Compound, System, Method, Defect magnetic moment μ in the q = -2 state [Bohr magnetons]
alpha-quartz silica, nitrogen-on-oxygen substitution paired with a fluorine-on-oxygen substitution, HSE06, 0